Simulation summary

## Cs<sub>4</sub>Li<sub>3</sub>AgTi<sub>2</sub>Te<sub>8</sub> (C2)
LDA results
remark: doubtful: it includes the strain energy of another functional's geometry
mixing enthalpy with respect to C222 Cs<sub>2</sub>Li<sub>2</sub>TiTe<sub>4</sub> and C222 Cs<sub>2</sub>Ag<sub>2</sub>TiTe<sub>4</sub>: 0.098 meV atom⁻¹